formula  space group  case  method  remark  ²⁹Si isotropic hyperfine coupling constant [MHz]  ²⁹Si anisotropic HFCC A_aniso (A∥ = A_iso + 2A_aniso) [MHz]
β-Si3N4  -  vacancy-H pair (Va_N–H_i), charge +1, spin 1/2, on the N site with 3 Si at a mean 1.73 Å, about Cs symmetry, nucleus: Si with 3 N at 1.69 to 1.71 Å, 3.1 Å from the atom with the most spin  r²SCAN on HSE06 geometries  this charge is never the stable one; the isotropic part lacks core polarization  -234  -19.5
Si  -  interstitial Au, charge 0, spin 1/2, about Td symmetry, nucleus: Si with 4 Si at 2.36 Å, 4.7 Å from the atom with the most spin, mean of 4 alike  DD-PBE0 on HSE06 geometries  this charge is never the stable one; probably depends on the cell's size; the isotropic part lacks core polarization  -20.8  -0.27
4H-SiC  P6_3mc  vacancy-F pair (Va_Si–F_i), 4H polytype, charge -2, spin 1/2, on the quasi-cubic site of Si, about Cs symmetry, nucleus: Si with 4 C at 1.82 to 1.90 Å, 1.82 Å from the atom with the most spin, mean of 2 alike  PBEsol on HSE06 geometries  the isotropic part lacks core polarization  20.4  0.28
alpha-quartz SiO2  -  vacant O site, charge -1, spin 1/2, about C1 symmetry, nucleus: Si with 3 O at 1.67 to 1.70 Å and 1 Si at 2.43 Å, with the most spin  r²SCAN on HSE06 geometries  a lower, rearranged state exists; the isotropic part lacks core polarization  -644  -31.7